zinc-blende carborundum, P–vacancy defect pair (P_Si–V_Si), 3C polytype, charge state 0, S = 3/2, approximately Cs symmetry by PBEsol on HSE06 geometries -> net spin on all the C atoms 2.78 electrons, net spin on all the P atoms 0.02 electrons, net spin on all the Si atoms 0.21 electrons
carbon (C) in Fd-3m, #227, Ge–O defect pair (Ge_C–O_C), Q = +1, S = 1/2, point group ~Cs by r²SCAN on HSE06 geometries -> net spin on all the C atoms 0.91 electrons, net spin on all the Ge atoms 0.01 electrons, net spin on all the O atoms 0.09 electrons